First-principles data

r2SCAN+rVV10 predicts that Cl2HLi in Cm, #8 has an EFG tensor eigenvalue V_zz for Li of 0.077 ×10²¹ V/m², a η of the EFG at Li of 0.60, a modulus of the lithium nuclear quadrupole coupling e²Qq/h of 0.074 MHz, a highest Li NQR frequency of 0.039 MHz, an EFG tensor eigenvalue V_zz for H of 1.90 ×10²¹ V/m² and a η of the EFG at H of 0.01.